Calculated properties

Task: estimate the r2SCAN meta-GGA result for intermetallic PaInPb2 in P4/mmm.
Answer: net spin moment 0.00 μ_B/atom

Task: estimate the r2SCAN+rVV10 result for NbPo2 in R3m.
Answer: net spin moment 0.32 μ_B/atom

Q: What does r2SCAN meta-GGA give for TiV5Sn2 in P-4m2?
A: The net spin moment is 0.11 μ_B/atom.

Task: estimate the r2SCAN+rVV10 result for NaAm3I8 (sodium americium iodide) in R-3m.
Answer: net spin moment 1.67 μ_B/atom

Q: What does r2SCAN+U give for C-type chromium(III) metaphosphate?
A: The net spin moment is 0.23 μ_B/atom.

Q: What does r2SCAN+rVV10 give for MnAs4S7 in C2/m?
A: The net spin moment is 0.00 μ_B/atom.

Q: What does r2SCAN+U give for CaCoSi2O6 pyroxene?
A: The net spin moment is 0.00 μ_B/atom.

Task: estimate the r2SCAN+rVV10 result for CsNaRuCl6 in C2.
Answer: net spin moment 0.00 μ_B/atom

Task: estimate the r2SCAN meta-GGA result for Lu5Ru2O12 (lutetium ruthenium oxide) in C2/m.
Answer: net spin moment 0.00 μ_B/atom

Task: estimate the r2SCAN meta-GGA result for Sc3Co6Si2 in Im-3m.
Answer: net spin moment 0.60 μ_B/atom

Task: estimate the r2SCAN+U result for K2MnCl4·2H2O in I-42m.
Answer: net spin moment 0.00 μ_B/atom

Task: estimate the r2SCAN meta-GGA result for intermetallic Ni5RhGa2 in Pbam.
Answer: net spin moment 0.30 μ_B/atom

Task: estimate the r2SCAN+U result for Bi2MgCoO6 (bismuth magnesium cobalt oxide) in P21/c.
Answer: net spin moment 0.08 μ_B/atom

Task: estimate the r2SCAN meta-GGA result for intermetallic Mn4Cu2Ga3 in P-6m2.
Answer: net spin moment 0.00 μ_B/atom

Q: What does r2SCAN meta-GGA give for MgZnMn4S8 (magnesium zinc manganese sulfide) in C2/m?
A: The net spin moment is 0.00 μ_B/atom.

Q: What does r2SCAN+rVV10 give for C5H5ClCuN2O3 in C2/c?
A: The net spin moment is 0.00 μ_B/atom.